## HZO (HfZrO₄) [Pc], zirconium-site vacancy adjacent to a tungsten-for-hafnium substitution, polar orthorhombic phase, Hf and Zr in alternate (001) planes, charge -3, spin 1/2, about C1 symmetry, nucleus: Zr with 7 O at 2.04 to 2.25 Å, 3.47 Å from the atom with the most spin
r2SCAN on HSE06 geometries results
remark: hardly checked against measurements for such a metal; the isotropic part lacks core polarization; in a test radical the isotropic part was over 25% off the all-electron value
⁹¹Zr anisotropic hyperfine coupling constant b (A∥ = a + 2b): -0.62 MHz

## monoclinic zirconium dioxide [P2₁/c], cadmium-for-zirconium substitution, charge -1, spin 1/2, about C1 symmetry, nucleus: Zr with 7 O at 2.06 to 2.29 Å, 2.15 Å from the atom with the most spin
DD-PBE0 on HSE06 geometries results
remark: this charge is never the stable one; the isotropic part lacks core polarization
⁹¹Zr anisotropic hyperfine coupling constant b (A∥ = a + 2b): 0.57 MHz